Calculated properties

[rev-vdW-DF2] ZrF at Al-terminated ZrAl3(110) (D0₂₃ phase): d(Zr_ads–Al_surf), shortest = 2.81 Å, Zr–F bond distance in the adsorbate = 1.93 Å